Computed values

## wurtzite GaN (space group P63mc), Au on Ga's site, charge +1, spin 3/2, about C3v symmetry, nucleus: Ga with 4 N at 1.93 to 1.96 Å, 3.25 Å from the atom with the most spin, mean of 3 alike
PBEsol on HSE06 geometries results
remark: the isotropic part lacks core polarization
isotropic hf interaction constant a of ⁶⁹Ga: -11.6 MHz
anisotropic part (A∥ − a_iso)/2 of the ⁶⁹Ga hyperfine interaction: 1.11 MHz

## alpha-quartz SiO2 (space group P3221), boron–copper complex (B_Si–Cu_i), N↑ − N↓ equivalent to 1 μB at q = -1 and 0 μB at q = -2, higher-lying local minimum at q = -1
HISS results
remark: it has rearranged away from the named sites; one charge is never the lowest (negative U); such values missed their lab check
vertical optical emission energy, conduction band to defect, charge -1 before capture: 2.31 eV
vertical photoionisation energy for electron release from charge state -2: 4.69 eV
vertical luminescence energy for valence-band hole capture, initial defect charge -2: 4.29 eV
vertical hole photoionization energy of the defect in charge state -1: 6.67 eV

## amorphous In-Ga-Zn oxide (In:Ga:Zn = 1:3:2), Zn atom (with a share of the trapped electrons; neighbours O at 1.99, 2.03 and 2.18 Å; nearest metal In at 2.72 Å; 1.41 Å from the defect) at an O vacancy (charge 0; the missing O was bonded to 2 In and 2 Zn; nearest metals Zn at 1.4 Å, In at 1.8 Å, Zn at 2.3 Å, In at 3.1 Å and Zn at 3.2 Å)
LAK on r2SCAN geometries results
remark: such values missed their lab check; a learned potential made the glass; the sign means little, as η is near 1
⁶⁷Zn quadrupolar coupling constant C_Q: -15.5 MHz
asymmetry ηQ of the quadrupole coupling tensor: 0.95

## a-InGaZnO (In:Ga:Zn = 2:3:1), O atom (neighbours Ga at 1.83 Å (which has 4 O), In at 2.11 Å (6 O), In at 2.19 Å (6 O)), defect-free, melt-quenched sample 3, broadened by 1 eV, energy scale aligned to the experimental peak of ZnO
LAK with a full core hole on r2SCAN geometries results
remark: such values missed their lab check; a learned potential made the glass
E_onset (O K-edge, σ = 0.25 Mb): 531.81 eV
normalized first moment of the O K-edge XAS spectrum over 528–548 eV: 538.54 eV
oxygen K-edge absorption peak energy (1st of 4 peaks): 533.6 eV
O K-edge photoabsorption peak location (no. 2 of 4): 538.4 eV
O K-edge XANES peak position (peak 3 of 4): 543.2 eV
4th peak energy in O K-XANES (of 4 peaks): 545.6 eV

## thermal ALD of Ni on Ni(111) with an Ni(dmap)2 half-cycle followed by a HCHO half-cycle, doses: 10 Pa for 2 s then 100 Pa for 10 s, with 5 s purges, dmap: 1-dimethylamino-2-propoxide
a mean-field microkinetic model on rev-vdW-DF2 (worse than guessing on published processes) results
remark: this model missed its lab check; may miss an oxide, with no Hubbard U; the model has no sink for the precursor's carbon, so any that stays limits growth; self-limited growth, with solid C favoured
net growth per cycle (GPC) of Ni at 200 °C: 1.8 atoms/nm²
net growth per cycle (GPC) of Ni at 300 °C: 9.1 atoms/nm²
net growth per cycle (GPC) of Ni at 400 °C: 12 atoms/nm²

## the gas-phase protolysis SnCl2 + CH3SH → Sn(CH3S)Cl + HCl
CCSD(T)//ωB97X-D3(BJ) results
remark: the same calculation in ωB97M-V missed its lab check on activation energies; the saddle lies below the separated products; its basis overbinds saddles with such heavy atoms, so the barrier is probably too low
ΔH‡ (298 K, singlet path, vs. separated reactants): 10.4 kJ/mol

## amorphous HfO2 on monolayer MoS2, Hf atom (bonded to 5 O at 1.95 to 2.31 Å and 1 S at 2.52 Å; 2.3 Å from the defect's centre; 2.2 Å into the amorphous HfO2 from the interface) at an O vacancy (charge 0; 1.1 Å into the amorphous HfO2 from the interface) in a stack
PBEsol ΔSCF on HSE06+D3(BJ) geometries results
remark: atoms' shifts narrowly missed their lab check; one small model of the interface; includes a wider rearrangement of the stack; atoms move off their sites; the frozen core made Hf's shifts 21% too large in test molecules
Hf 4f BE shift vs. the same atom without the defect: 0.07 eV
initial-state term of ΔEB(Hf 4f) relative to the same atom in the defect-free model: 0.24 eV
final-state contribution to the Hf 4f core-level shift relative to the same atom without the defect: -0.17 eV

## wurtzite AlN, substitutional sodium on the aluminum site, charge 0, spin 1, about Cs symmetry, nucleus: Al with 4 N at 1.87 to 1.88 Å, 1.88 Å from the atom with the most spin, mean of 2 alike
HSE06 results
remark: the isotropic part lacks core polarization
smallest-magnitude principal value of the ²⁷Al hyperfine tensor: -13.6 MHz
intermediate-magnitude principal component of A(²⁷Al): -15.0 MHz
principal ²⁷Al hyperfine coupling of largest magnitude: -15.3 MHz

## amorphous HfO2 with 6.7 OH per nm², then modified (OH replaced by F: 6.7 per nm²), recoil ejection of HfF from the surface, kick along the outward normal to the group HfF as a whole with ligands that it shared with its neighbours, which has 4 Hf-O, 2 Hf-F and 1 F-Hf bonds to the surface and whose Hf lies 3.49 Å below the highest atom, 1.19 nm² cell at 0 K, one trajectory after a recoil of 25.7 eV, the departing fragment being the kicked atoms with any ligands that hung on them, less any that have broken away
r2SCAN molecular dynamics results
remark: a learned potential made the glass
retarding force on the leaving fragment at 237.01 fs: 3.12 eV/Å
retarding force on the leaving fragment at 269.33 fs: -0.65 eV/Å
retarding force on the leaving fragment at 302.95 fs: 1.06 eV/Å

## CoCp(CO)2 adsorbed on Co/Si-terminated CoSi(100) precovered with 2.6 N(CH3)2 per nm², 1.56 nm² of surface per periodic cell
rev-vdW-DF2 results
remark: an adsorbed state may be short-lived
q_ads (Bader): -0.35 e
ΔWF on adsorption: -0.13 eV
wavenumber of the stiffest harmonic adsorbate mode: 3153 cm⁻¹

## gaseous InMe2(iPr), name: isopropyldimethylindium
G0W0@ωB97X-D3(BJ)//ωB97X-D3(BJ) results
remark: not checked against measurements
BE of occupied level 2 (levels counted from the highest, degeneracies grouped): 9.2 eV
BE of occupied level 3 (levels counted from the highest, degeneracies grouped): 11.9 eV
BE of occupied level 4 (levels counted from the highest, degeneracies grouped): 11.9 eV
BE of occupied level 5 (levels counted from the highest, degeneracies grouped): 12.4 eV
BE of occupied level 6 (levels counted from the highest, degeneracies grouped): 13.5 eV
BE of occupied level 7 (levels counted from the highest, degeneracies grouped): 13.9 eV

## TS2 for aqueous F⁻ cleavage of the Si-Si bond of SiF3-SiH2SiH3 (silicon cluster model), 3 further explicit waters, etchant at 1 mol/L, associative path; at this point: Si-O forms
B3LYP-D4/C-PCM results
length of the Si–Si bond to the leaving group: 2.355 Å
imaginary frequency magnitude: 77 cm⁻¹
Si···O distance for the bond being formed: 2.576 Å
angle between the forming bond and the leaving-group bond: 77 °

## amorphous InGaZnO4 with 6.9 OH per nm², band of the Ga-O stretch of O bonded to two Ga and two Zn (one mode per cell) at the reacting site before the step O-H* + O-ZnEt* → (O)2Zn* + C2H6 (earlier: ZnEt2 binds at O-H and loses Et as C2H6), 1.2 nm² cell
r2SCAN+rVV10 results
remark: not checked against measurements; one small patch, and a learned potential made the glass; less sure, as it couples to atoms that were held
IIR per cell (E ⊥ surface): 17 km/mol

## a-InGaZnO (In:Ga:Zn = 10:1:1), In atom (with a share of the trapped electrons; neighbours O at 2.15, 2.16 and 2.24 Å; nearest metal In at 2.85 Å; 2.09 Å from the defect) at an O vacancy holding one H (charge -1; as H on metal; the missing O was bonded to 3 In and 1 Zn; nearest metals In at 2.1 Å, In at 2.1 Å, Zn at 2.2 Å, In at 2.6 Å and Zn at 3.7 Å)
HSE06 on r2SCAN geometries results
remark: such values missed their lab check, which had only other elements; a learned potential made the glass; it may ionize in a larger cell; metals trap two of the electrons, and in HSE06 such forms are almost never as stable as charge +1; the sign means little, as η is near 1
¹¹⁵In NQCC (C_Q): -349 MHz
asymmetry ηQ of the quadrupole coupling tensor: 0.98

## gaseous GaHI, name: hydridoiodogallium
binary-encounter-Bethe (BEB) theory on G0W0 levels//ωB97X-D3(BJ) results
remark: not checked against measurements
electron kinetic energy at the ionisation cross-section peak (E_peak): 56 eV

## the reaction RuF5* + Si* → RuF4* + SiF* on Ru/Si-terminated CsCl-type RuSi(110) precovered with 14.4 Si per nm², 0.97 nm² cell
harmonic transition-state theory on r2SCAN+rVV10//rev-vdW-DF2 results
remark: the same calculation in rev-vdW-DF2 missed its lab check on clean surfaces' barriers; an adsorbed state may be short-lived; it may split as it lands; the surface itself rearranges; the barrier may be far too high, as the path may not begin at the reactant's lowest pose; the path may rise further; only an estimate, as no saddle converged; may be too fast, as any rise to the separated fragments isn't counted
log₁₀(k1/s⁻¹), forward step, per site with θ = 1 for each adsorbed reactant, T = 200 °C: -0.2
log₁₀(k1/s⁻¹), forward step, per site with θ = 1 for each adsorbed reactant, T = 300 °C: 2.1
log₁₀(k1/s⁻¹), forward step, per site with θ = 1 for each adsorbed reactant, T = 400 °C: 3.8